Calculated properties

At the HSE06 ΔSCF on r²SCAN+rVV10 geometries level, a surface Hf atom (bonded to 6 O, and to Se of the adsorbate; 1.8 Å below the adsorbate-free surface's top heavy atom) beside intact adsorbed H2Se on hydroxylated monoclinic HfO2(-111) surface (2.3 terminal OH/nm², 2.3 bridging OH/nm²) (adsorption density 0.76 nm⁻²) (remark: its lab check passed, but had no case like this; at best metastable, as a reacted form is lower; less sure for a transition metal in a compound) shows a ΔBE(Hf 4f7/2) vs. the substrate peak of 0.14 eV.